| Compound | Symmetry | Method | Wavelength (dip in reflectance) [nm] | Reflectance (dip in reflectance) [%] |
|---|---|---|---|---|
| Cu2ZnSi | R3m | r2SCAN | 450 | 61 |
| SrAg2P2 | I4/mmm | r2SCAN | 400 | 34 |